Simulation summary

Q: What does PET-OMat-S (machine-learned potential) give for tetragonal Fe6PtNi in P4/mmm, tetragonal (+1% biaxial strain in the (001) plane) (remark: doubtful: it relaxed to a cell whose proportions differ from the given one's by over 8%)?
A: The volume is 12.3 Å³/atom.

Task: estimate the PBE result for rhombohedral Si7C3Ge4 in R3m, rhombohedral (-2% biaxial strain in the (0001) plane).
Answer: volume 16.0 Å³/atom